Simulation summary

DFT (r2SCAN) gives ordered Ba0.5Sr0.5BiO3 (space group Cm) (remark: doubtful: the cell and its end members may not have kept one structure) a BaBiO3–SrBiO3 mixing energy (C2/m endmembers as reference) of 4.981 meV atom⁻¹.